Calculated properties

r2SCAN shifted to the HSE06 gap predicts that orthorhombic RbH<sub>2</sub>AsO<sub>4</sub> (Fdd2, No. 43) has an energy at which direct absorption first reaches 1 per micrometre of 6.35 eV, a calculated optical absorption onset relative to E<sub>g</sub> of 0.30 eV, an energy at which direct absorption first reaches 10 per micrometre of 7.19 eV, a 589 nm absorption coefficient due to k-conserving transitions of 0.00 per μm and a maximum theoretical PV efficiency for a 0.5-micrometer-thick absorber (direct absorption only) of 0.0 %. r2SCAN+rVV10 shifted to the HSE06 gap predicts that orthorhombic PuIBrCl (Imm2, No. 44) has an energy at which direct absorption first reaches 1 per micrometre of 3.47 eV, a calculated optical absorption onset relative to E<sub>g</sub> of 0.77 eV, an energy at which direct absorption first reaches 10 per micrometre of 3.63 eV, a 589 nm absorption coefficient due to k-conserving transitions of 0.00 per μm and a maximum theoretical PV efficiency for a 0.5-micrometer-thick absorber (direct absorption only) of 1.5 %. r2SCAN+rVV10 shifted to the HSE06 gap gives monoclinic Ba<sub>4</sub>WN<sub>4</sub>Cl<sub>2</sub> (P2<sub>1</sub>/m, No. 11) an energy at which direct absorption first reaches 1 per micrometre of 3.66 eV, a calculated optical absorption onset relative to E<sub>g</sub> of 0.35 eV, an energy at which direct absorption first reaches 10 per micrometre of 4.04 eV, a 589 nm absorption coefficient due to k-conserving transitions of 0.00 per μm and a maximum theoretical PV efficiency for a 0.5-micrometer-thick absorber (direct absorption only) of 0.7 %. r2SCAN shifted to the HSE06 gap + spin-orbit coupling predicts that monoclinic BiBrCl<sub>4</sub> (C2/c, No. 15) has an energy at which direct absorption first reaches 1 per micrometre of 3.39 eV, a calculated optical absorption onset relative to E<sub>g</sub> of 0.27 eV, an energy at which direct absorption first reaches 10 per micrometre of 3.79 eV, a 589 nm absorption coefficient due to k-conserving transitions of 0.00 per μm and a maximum theoretical PV efficiency for a 0.5-micrometer-thick absorber (direct absorption only) of 2.0 %. r2SCAN+U+rVV10 shifted to the HSE06 gap gives monoclinic C<sub>2</sub>H<sub>10</sub>MoN<sub>2</sub>O<sub>10</sub>S<sub>2</sub> (C2/c, No. 15) an energy at which direct absorption first reaches 1 per micrometre of 4.46 eV, a calculated optical absorption onset relative to E<sub>g</sub> of 0.09 eV, an energy at which direct absorption first reaches 10 per micrometre of 4.83 eV, a 589 nm absorption coefficient due to k-conserving transitions of 0.00 per μm and a maximum theoretical PV efficiency for a 0.5-micrometer-thick absorber (direct absorption only) of 0.0 %. r2SCAN+rVV10 shifted to the HSE06 gap gives C11H11N3O6S (Cc) an energy at which direct absorption first reaches 1 per micrometre of 2.84 eV, a calculated optical absorption onset relative to E<sub>g</sub> of 0.01 eV, an energy at which direct absorption first reaches 10 per micrometre of 3.56 eV, a 589 nm absorption coefficient due to k-conserving transitions of 0.00 per μm and a maximum theoretical PV efficiency for a 0.5-micrometer-thick absorber (direct absorption only) of 3.3 %. r2SCAN shifted to the HSE06 gap predicts that orthorhombic CsCmNb<sub>2</sub>O<sub>7</sub> (Pmc2<sub>1</sub>, No. 26) has an energy at which direct absorption first reaches 1 per micrometre of 4.11 eV, a calculated optical absorption onset relative to E<sub>g</sub> of 0.44 eV, an energy at which direct absorption first reaches 10 per micrometre of 5.19 eV, a 589 nm absorption coefficient due to k-conserving transitions of 0.00 per μm and a maximum theoretical PV efficiency for a 0.5-micrometer-thick absorber (direct absorption only) of 0.2 %. r2SCAN+rVV10 shifted to the HSE06 gap predicts that monoclinic C<sub>16</sub>H<sub>13</sub>NO<sub>3</sub>S<sub>2</sub> (P2<sub>1</sub>, No. 4) has an energy at which direct absorption first reaches 1 per micrometre of 3.37 eV, a calculated optical absorption onset relative to E<sub>g</sub> of 0.01 eV, an energy at which direct absorption first reaches 10 per micrometre of 3.37 eV, a 589 nm absorption coefficient due to k-conserving transitions of 0.00 per μm and a maximum theoretical PV efficiency for a 0.5-micrometer-thick absorber (direct absorption only) of 1.9 %. r2SCAN shifted to the HSE06 gap predicts that orthorhombic Sm<sub>2</sub>SiO<sub>4</sub>Te (Pbcm, No. 57) (remark: 4f levels left out) has an energy at which direct absorption first reaches 1 per micrometre of 3.09 eV, a calculated optical absorption onset relative to E<sub>g</sub> of 0.29 eV, an energy at which direct absorption first reaches 10 per micrometre of 3.36 eV, a 589 nm absorption coefficient due to k-conserving transitions of 0.00 per μm and a maximum theoretical PV efficiency for a 0.5-micrometer-thick absorber (direct absorption only) of 3.4 %. r2SCAN shifted to the HSE06 gap gives orthorhombic TlSc<sub>2</sub>F<sub>7</sub> (Cmmm, No. 65) an energy at which direct absorption first reaches 1 per micrometre of 6.90 eV, a calculated optical absorption onset relative to E<sub>g</sub> of 0.71 eV, an energy at which direct absorption first reaches 10 per micrometre of 7.21 eV, a 589 nm absorption coefficient due to k-conserving transitions of 0.00 per μm and a maximum theoretical PV efficiency for a 0.5-micrometer-thick absorber (direct absorption only) of 0.0 %. r2SCAN+rVV10 shifted to the HSE06 gap predicts that C5H13Cl3N2Zn (P21) has an energy at which direct absorption first reaches 1 per micrometre of 6.80 eV, a calculated optical absorption onset relative to E<sub>g</sub> of 0.10 eV, an energy at which direct absorption first reaches 10 per micrometre of 7.06 eV, a 589 nm absorption coefficient due to k-conserving transitions of 0.00 per μm and a maximum theoretical PV efficiency for a 0.5-micrometer-thick absorber (direct absorption only) of 0.0 %. r2SCAN+rVV10 shifted to the HSE06 gap predicts that monoclinic Tl<sub>5</sub>Br<sub>2</sub>F<sub>3</sub> (C2/m, No. 12) has an energy at which direct absorption first reaches 1 per micrometre of 3.47 eV, a calculated optical absorption onset relative to E<sub>g</sub> of 0.38 eV, an energy at which direct absorption first reaches 10 per micrometre of 3.58 eV, a 589 nm absorption coefficient due to k-conserving transitions of 0.00 per μm and a maximum theoretical PV efficiency for a 0.5-micrometer-thick absorber (direct absorption only) of 1.5 %. r2SCAN+rVV10 shifted to the HSE06 gap predicts that monoclinic CsSr<sub>2</sub>YBr<sub>8</sub> (P2/m, No. 10) has an energy at which direct absorption first reaches 1 per micrometre of 5.25 eV, a calculated optical absorption onset relative to E<sub>g</sub> of 0.47 eV, an energy at which direct absorption first reaches 10 per micrometre of 5.62 eV, a 589 nm absorption coefficient due to k-conserving transitions of 0.00 per μm and a maximum theoretical PV efficiency for a 0.5-micrometer-thick absorber (direct absorption only) of 0.0 %. r2SCAN+U+rVV10 shifted to the HSE06 gap predicts that tetragonal Tl<sub>3</sub>Mn<sub>2</sub>Br<sub>2</sub>Cl<sub>5</sub> (I4/mmm, No. 139) has an energy at which direct absorption first reaches 1 per micrometre of 4.57 eV, a calculated optical absorption onset relative to E<sub>g</sub> of 0.03 eV, an energy at which direct absorption first reaches 10 per micrometre of 4.85 eV, a 589 nm absorption coefficient due to k-conserving transitions of 0.00 per μm and a maximum theoretical PV efficiency for a 0.5-micrometer-thick absorber (direct absorption only) of 0.0 %. r2SCAN+rVV10 shifted to the HSE06 gap gives monoclinic Cs<sub>4</sub>BeH<sub>6</sub> (Cm, No. 8) an energy at which direct absorption first reaches 1 per micrometre of 4.05 eV, a calculated optical absorption onset relative to E<sub>g</sub> of 0.05 eV, an energy at which direct absorption first reaches 10 per micrometre of 4.23 eV, a 589 nm absorption coefficient due to k-conserving transitions of 0.00 per μm and a maximum theoretical PV efficiency for a 0.5-micrometer-thick absorber (direct absorption only) of 0.0 %. r2SCAN+U+rVV10 shifted to the HSE06 gap predicts that CsAgMnCl4 (P21/m) has an energy at which direct absorption first reaches 1 per micrometre of 4.89 eV, a calculated optical absorption onset relative to E<sub>g</sub> of 0.45 eV, an energy at which direct absorption first reaches 10 per micrometre of 5.68 eV, a 589 nm absorption coefficient due to k-conserving transitions of 0.00 per μm and a maximum theoretical PV efficiency for a 0.5-micrometer-thick absorber (direct absorption only) of 0.0 %. r2SCAN+U shifted to the HSE06 gap predicts that LaMnF5 (C2/c) has an energy at which direct absorption first reaches 1 per micrometre of 5.60 eV, a calculated optical absorption onset relative to E<sub>g</sub> of 0.16 eV, an energy at which direct absorption first reaches 10 per micrometre of 5.92 eV, a 589 nm absorption coefficient due to k-conserving transitions of 0.00 per μm and a maximum theoretical PV efficiency for a 0.5-micrometer-thick absorber (direct absorption only) of 0.0 %. r2SCAN+U+rVV10 shifted to the HSE06 gap gives monoclinic FeHfCl<sub>6</sub> (C2/c, No. 15) an energy at which direct absorption first reaches 1 per micrometre of 4.11 eV, a calculated optical absorption onset relative to E<sub>g</sub> of 0.50 eV, an energy at which direct absorption first reaches 10 per micrometre of 4.76 eV, a 589 nm absorption coefficient due to k-conserving transitions of 0.00 per μm and a maximum theoretical PV efficiency for a 0.5-micrometer-thick absorber (direct absorption only) of 0.3 %. r2SCAN shifted to the HSE06 gap gives orthorhombic Ba<sub>3</sub>Y<sub>2</sub>WO<sub>9</sub> (Immm, No. 71) an energy at which direct absorption first reaches 1 per micrometre of 3.69 eV, a calculated optical absorption onset relative to E<sub>g</sub> of 0.17 eV, an energy at which direct absorption first reaches 10 per micrometre of 5.00 eV, a 589 nm absorption coefficient due to k-conserving transitions of 0.00 per μm and a maximum theoretical PV efficiency for a 0.5-micrometer-thick absorber (direct absorption only) of 0.4 %. r2SCAN+rVV10 shifted to the HSE06 gap gives monoclinic AgC<sub>4</sub>O<sub>2</sub>Br<sub>2</sub> (P2<sub>1</sub>/c, No. 14) an energy at which direct absorption first reaches 1 per micrometre of 4.14 eV, a calculated optical absorption onset relative to E<sub>g</sub> of 0.13 eV, an energy at which direct absorption first reaches 10 per micrometre of 4.21 eV, a 589 nm absorption coefficient due to k-conserving transitions of 0.00 per μm and a maximum theoretical PV efficiency for a 0.5-micrometer-thick absorber (direct absorption only) of 0.0 %. r2SCAN shifted to the HSE06 gap gives Na5TlF8 (I-4) an energy at which direct absorption first reaches 1 per micrometre of 5.36 eV, a calculated optical absorption onset relative to E<sub>g</sub> of 0.07 eV, an energy at which direct absorption first reaches 10 per micrometre of 5.89 eV, a 589 nm absorption coefficient due to k-conserving transitions of 0.00 per μm and a maximum theoretical PV efficiency for a 0.5-micrometer-thick absorber (direct absorption only) of 0.0 %. r2SCAN+rVV10 shifted to the HSE06 gap gives triclinic C<sub>2</sub>H<sub>16</sub>N<sub>2</sub>Na<sub>4</sub>O<sub>16</sub>P<sub>4</sub>Zn (P-1, No. 2) an energy at which direct absorption first reaches 1 per micrometre of 7.48 eV, a calculated optical absorption onset relative to E<sub>g</sub> of 0.83 eV, an energy at which direct absorption first reaches 10 per micrometre of 8.14 eV, a 589 nm absorption coefficient due to k-conserving transitions of 0.00 per μm and a maximum theoretical PV efficiency for a 0.5-micrometer-thick absorber (direct absorption only) of 0.0 %. r2SCAN shifted to the HSE06 gap gives K2Pd(NO3)4 (P21/c) an energy at which direct absorption first reaches 1 per micrometre of 4.80 eV, a calculated optical absorption onset relative to E<sub>g</sub> of 0.69 eV, an energy at which direct absorption first reaches 10 per micrometre of 4.93 eV, a 589 nm absorption coefficient due to k-conserving transitions of 0.00 per μm and a maximum theoretical PV efficiency for a 0.5-micrometer-thick absorber (direct absorption only) of 0.0 %. r2SCAN shifted to the HSE06 gap predicts that tetragonal KBC<sub>4</sub>N<sub>4</sub> (I4<sub>1</sub>/a, No. 88) has an energy at which direct absorption first reaches 1 per micrometre of 7.90 eV, a calculated optical absorption onset relative to E<sub>g</sub> of 0.05 eV, an energy at which direct absorption first reaches 10 per micrometre of 8.01 eV, a 589 nm absorption coefficient due to k-conserving transitions of 0.00 per μm and a maximum theoretical PV efficiency for a 0.5-micrometer-thick absorber (direct absorption only) of 0.0 %.